compound, space group, system, method, remark, result
amorphous 5:1:6 indium-gallium-zinc oxide, -, "O atom (bonded to 3 In and 1 Zn; 3.21 Å from the defect) at an O vacancy (charge +2; the missing O was bonded to 1 In and 3 Zn; nearest metals Zn at 2.2 Å, In at 2.3 Å, Zn at 2.3 Å, Zn at 2.9 Å and Zn at 3.7 Å)", LAK on r2SCAN geometries, such values missed their lab check; a learned potential made the glass; includes a lasting rearrangement of the glass, NQCC C_Q for ¹⁷O -1.20 MHz
gas-phase protolysis Rh(C2H4)2Cp + CH3C(O)OH → Rh(CH3C(O)O)(C2H4)2 + CpH, -, -, r2SCAN-D4//ωB97X-D3(BJ), the same calculation in ωB97M-V missed its lab check on transition metals' reaction enthalpies, enthalpy change from reactants to products at 298 K 68.5 kJ mol⁻¹
F⁻ attack on a SiH₂(GeH₃)-GeH₃ cluster representing SiGe with Si–Ge bond rupture in aqueous medium, -, "explicit solvation by 4 further H2O, 1 mol dm⁻³ etchant, by an associative mechanism", PBE0-D3(BJ)/SMD//B3LYP-D4, "this method missed its lab check; no saddle was found, so a constrained structure stands in for it", "Gibbs free energy of TS2 (Si–Ge bond cleavage) relative to the separated reactants at 25 °C 77.5 kJ mol⁻¹; relative Gibbs energy of the third transition state (Si-O bond formation, 25 °C, separated reactants = 0) 79.4 kJ mol⁻¹"
shorted capacitor of tetragonal (P42/nmc) ZrO2 (100) between O-ended IrO2(100) electrodes, -, "8 cation planes thick, clamped to the polar phase's lattice, pseudocubic indices, fourfold axis in the plane along the polar phase's long axis, rutile IrO2 strained to fit the film, single domain", PBEsol on r2SCAN+rVV10 geometries, not checked against measurements, strength of the electric field in the film perpendicular to its plane 0.0 MV/cm
OsSi, Pm-3m, "free-standing 0.42 nm thick (111) film, 5 atomic layers, both faces Si-terminated", PBEsol on rescaled r2SCAN geometries, not checked against measurements, "per-atom excess energy E_exc vs. bulk (0 K, extra atoms vs. diamond Si) 0.609 eV/atom; excess energy normalized by nominal surface area (T = 0 K, extra atoms referred to diamond-phase Si) 1.63 J/m²"
α-cristobalite SiO₂(101) slab with single (Q3) silanols at a coverage of 4.9 nm⁻², -, "W atom (in CH3F4W; bonded to 4 F and C, and to O of the surface) of the adsorbed product of the step O-WF5* + AlMe3 → O-WMeF4* + AlMe2F (earlier: WF6 binds at O-H and loses F as HF), areal coverage of 0.61 per square nanometer", r2SCAN on r2SCAN+rVV10 geometries, "the product may have lower forms; less sure, as electrons probably drifted into a level that the hole pulls down", Bader charge of W with the core hole (hole charge included) 2.90 e; adsorbate Bader electron gain in the core-hole state (overstates charge transfer) 0.37
ZnInGaO4, R3m, "K on In's site, ordered model, charge -2, no free-carrier scattering, 1e20 defects/cm³, averaged over directions", r2SCAN + T-matrix and Boltzmann transport, "this method missed its lab check on dopants that give free carriers; the real, disordered material conducts heat much less well", phonon thermal conductivity at 300 K with the defect's mass mismatch but unchanged force constants 22.6 W m⁻¹ K⁻¹
ferroelectric LiNbO3, R3c, Pd on Li's site, DD-RSH-CAM, less sure for a partly filled d or f shell, (3+/+) defect level above the top of the valence band 2.83 eV; (3+/+) defect level below the bottom of the conduction band 3.37 eV; (+/0) defect level above the top of the valence band 4.29 eV; (+/0) defect level below the bottom of the conduction band 1.90 eV; (0/-) defect level above the top of the valence band 4.93 eV; (0/-) defect level below the bottom of the conduction band 1.27 eV
shorted MFM stack of RuAl(110)/o-Hf₀.₅Zr₀.₅O₂(001) (Pca21)/RuAl(110), -, "8 cation planes thick, ordered alloy, CsCl-type RuAl strained to the film, abrupt single-domain model, polarization referenced to cubic fluorite, 1/2 O added per outermost cation at the top interface, P pointing away from the top interface", RPBE on r2SCAN+rVV10 geometries, not checked against measurements; includes any change in the interface's reconstruction, "uncorrected ΔEox (stoichiometric → oxidised interface, vs. O₂ at 0 K) -2.77 eV per O added"
isolated slab with 6 metal-atom layers built from bulk ferroelectric Pca21 Hf₀.₅Zr₀.₅O₂ in the (001) orientation, -, "polar axis c, Hf and Zr in alternate planes, 1×2 cell, with 2 × (OH⁻ added on the positive face and H⁺ added on the negative face), doped with 1 N for O and 1 F for O per 53 Å² cell, dopants in the middle layers", r2SCAN+rVV10, not checked against measurements; sensitive to the arrangement of H; the k-mesh can miss a band edge, ionization energy at the positive polar face 6.22 eV; ionisation potential at the negatively polarised face 5.51 eV; E_vac − E_CBM at the positive polar face 2.66 eV; depth of the conduction band minimum below the vacuum level of the negative polar face 1.95 eV; calculated band gap Eg (counting any surface states) 3.56 eV
amorphous Ga-Zn oxide (Ga:Zn = 2:1), -, "O atom (bonded to 2 Ga and 1 Zn; to 2 Ga and 2 Zn without the defect; 1.79 Å from the defect) at an O vacancy (charge 0; the missing O was bonded to 3 Ga; nearest metals Ga at 1.4 Å, Ga at 2.2 Å, Ga at 2.8 Å, Zn at 3.3 Å and Ga at 3.3 Å)", r2SCAN meta-GGA, such values missed their lab check; a learned potential made the glass, NQCC C_Q for ¹⁷O 5.08 MHz; quadrupolar asymmetry parameter ηQ 0.62
bare monoclinic HfO2(001), -, "ordered monolayer of the thiol C11H22S (R-SH → RS* + H*, R = undec-10-enyl, H* on a surface anion), 2.53 molecules per nm², 2 per cell", optB88-vdW on rev-vdW-DF2 geometries, not checked against measurements; the surface may rebuild to a lower form; includes a rearrangement of the surface, energy change per molecule on reaction of the gas with the uncoated surface (negative if energy is released) -2.67 eV
the reaction SiH4* → SiH3* + H* on Si-terminated NbSi2(10-12) precovered with 6.5 Br per nm², -, 1.53 nm² cell, harmonic transition-state theory on RPBE//rev-vdW-DF2, "the surface itself rearranges; the reactant is unbound in this method, so this means little", log10 kf(200 °C) in s⁻¹ -0.5; log10 kf(300 °C) in s⁻¹ 1.4; log10 kf(400 °C) in s⁻¹ 2.7
cubic SrTiO₃ (Pm-3m) with a 6.25% W fraction on the Ti sublattice (1.0×10²¹ cm⁻³), -, "without spin-orbit coupling, periodic arrangement of neutral dopant atoms, undoped bulk r2SCAN cell dimensions", r2SCAN meta-GGA, not checked against measurements, Ev(doped) − Ev(undoped) for the lowest sublevel of the split edge -0.233 eV; weight of the lowest split VBM level in the spectral function 20 %; change in energy with doping of the next-to-lowest level arising from valence band edge splitting -0.082 eV; spectral weight of the second-lowest VBM-derived level 79 %
cubic boron phosphide, -, "Co on the B site, net charge: +1, unpaired electrons: 1", r2SCAN + T-matrix, "not checked against measurements; leaves out scattering by the defect's spin or reorientation; rough, as its spin state depends on the k-points", "ν_res, lowest resonant scattering frequency of phonons, sharp or broad, from phase shifts 3.3 THz"
metal-ferroelectric-metal stack of (111)-oriented Pca2_1 Hf₀.₅Zr₀.₅O₂ and Ir(111) electrodes at zero bias, -, "6 cation planes thick, ordered alloy, fcc Ir strained to fit the film, abrupt single-domain model, polarization counted from cubic fluorite, with 1 O added for each outermost cation at its top interface, polarized away from the top interface", r2SCAN+rVV10, not checked against measurements, "out-of-plane polarization Pz of the film's central structure, evaluated at zero field with cubic fluorite as the reference 19.6 μC cm⁻²; electric displacement at the centre of the film 16.6 μC cm⁻²; through-thickness strain in the middle of the film relative to bulk strained to the same in-plane lattice 0.3 %; bulk value of the average out-of-plane cation–anion polar shift 0.17 Å"